Within r²SCAN+rVV10, S2 Ti1 (R-3m) is found to have a theoretical minimum direct band gap of 0.59 eV.

La1 Mn1 N3 (P-1) was studied in r²SCAN shifted to the HSE06 gap, where its refractive index at 35° from [001] at a wavelength of 589 nm equals 2.86, its principal refractive index at 589 nm (53° from b) equals 3.37 and its real part of the refractive index at 589 nm with the electric field 6° off the a axis equals 5.16.

As2 Te6 Ti1 (C2/m) was studied in r²SCAN+rVV10, where its reflectivity at 450 nm equals 61 %, its reflectivity at 550 nm equals 51 %, its reflectivity at 633 nm equals 48 % and its reflectivity at 650 nm equals 50 %.

Within r2SCAN meta-GGA, Mg1 Rh1 Te1 (F-43m) is found to have an optical absorption per unit volume of a small spherical particle in water between 400 and 700 nm of 17 μm²/μm³ and an optical absorption per unit volume of a small spherical particle in water between 700 and 1350 nm of 20 μm²/μm³.

Within r²SCAN+rVV10, CuRhTe4 (P2/m) is found to have a modulus of elasticity in shear of 28.7 GPa, a modulus of elasticity in tension of 70.1 GPa, a lateral contraction ratio ν of 0.22, a ρ of 7.54 g cm⁻³, a bulk modulus of 38.6 GPa and a universal anisotropy of 0.67.

Within r2SCAN meta-GGA, Ta2Ni4Zn3 (P-3m1) is found to have a reflectivity at 450 nm of 50 %, a reflectivity at 550 nm of 51 %, a reflectivity at 633 nm of 51 % and a reflectivity at 650 nm of 50 %.

Within r²SCAN+rVV10, In2 Se4 Zn1 (P-42m) is found to have a nearest-neighbour bond length d(Zn–Se) of 2.47 Å and a nearest-neighbour bond length d(In–Se) of 2.60 Å.

Ruthenium-99 Mössbauer spectra of Ir4 Ni1 Ru1 (Pmmm) was studied in r2SCAN meta-GGA, where its Ru Mössbauer isomer shift with respect to ruthenium metal equals -0.15 mm/s, its quadrupolar coupling constant at the Ru nucleus equals 0.18 mm/s, its principal EFG component V_zz at the Ru site equals 2.29 ×10²¹ V/m² and its η_Q(Ru) equals 0.31.